Simulation summary

Formula  Symmetry  Theory  Remark  Result
AgYS2  R-3m  PET-MAD-S 1.6 (machine-learned potential)  -  c44 8.36 GPa; Poisson's ratio νH in the Hill approximation 0.388
CsLiNb2O6  R3  MACE-MPA-0+D3(BJ) (machine-learned potential)  -  c44 8.68 GPa; Poisson's ratio νH in the Hill approximation 0.313; polycrystalline longitudinal sound velocity 4.408 km s⁻¹; isotropic aggregate VS 2.301 km s⁻¹; Debye temperature (elastic) 294.4 K
vanadium tin sulfide VSnS4  P3m1, no. 156  PET-OMat-S+D3(BJ) (machine-learned potential)  -  c44 7.19 GPa; Poisson's ratio νH in the Hill approximation 0.272
Cs2SnGeI6  P4/mmm, no. 123  PET-MAD-S 1.6 (machine-learned potential)  -  c44 6.47 GPa; Poisson's ratio νH in the Hill approximation 0.264; polycrystalline longitudinal sound velocity 2.555 km s⁻¹; isotropic aggregate VS 1.447 km s⁻¹; Debye temperature (elastic) 134.6 K
In4TeSe2S  P3m1, no. 156  PET-OMat-S+D3(BJ) (machine-learned potential)  -  c44 10.77 GPa; Poisson's ratio νH in the Hill approximation 0.278
Ga3AlN3P  P3m1, no. 156  PET-MAD-S 1.6 (machine-learned potential)  -  c44 71.18 GPa
Li3In intermetallic  Fm-3m, no. 225  PBEsol  -  c44 28.56 GPa; Poisson's ratio νH in the Hill approximation 0.252; polycrystalline longitudinal sound velocity 3.869 km s⁻¹; isotropic aggregate VS 2.228 km s⁻¹; Debye temperature (elastic) 282.5 K
InB3N4  P-43m, no. 215  LDA  -  c44 171.9 GPa; Poisson's ratio νH in the Hill approximation 0.271; Vickers hardness (empirical model) 23.85 GPa; polycrystalline longitudinal sound velocity 9.657 km s⁻¹; isotropic aggregate VS 5.415 km s⁻¹; Debye temperature (elastic) 903.4 K
InAlSe3  R32  SevenNet-l3i5 (machine-learned potential)  -  c44 13.20 GPa; Poisson's ratio νH in the Hill approximation 0.372; polycrystalline longitudinal sound velocity 4.108 km s⁻¹; isotropic aggregate VS 1.855 km s⁻¹; Debye temperature (elastic) 216.3 K
Ba2TiPbO6  P4/mmm  SevenNet-l3i5 (machine-learned potential)  -  c44 73.16 GPa
titanium nickel silicide Ti2NiSi6  I4/mmm, no. 139  PET-OMat-S (machine-learned potential)  -  c44 104.8 GPa; Poisson's ratio νH in the Hill approximation 0.230; polycrystalline longitudinal sound velocity 7.852 km s⁻¹; isotropic aggregate VS 4.652 km s⁻¹; Debye temperature (elastic) 618.0 K
magnesium zinc cobalt oxide MgZn4CoO6  P3m1, no. 156  MACE-MPA-0 (machine-learned potential)  not the ground state  c44 37.84 GPa